| Formula | Case | Functional | Remark | Mean harmonic wavenumber weighted by IR intensity [cm⁻¹] |
|---|---|---|---|---|
| α-cristobalite SiO$_2$(101) surface with 4.9 single silanol groups per nm² | band of the bend of CH bonded to two C and Hf (mixed with the C-C stretch of CH bonded to two C and Hf; the 4th highest in wavenumber of 6 such; 4 modes per cell) at the reacting site after the step O-H* + HfCp2Cl2 → O-Hf(C5H5)2Cl* + HCl, 1.6 nm² cell | rev-vdW-DF2 | such values missed their lab check in r2SCAN+rVV10; the product may have lower forms | 1010 |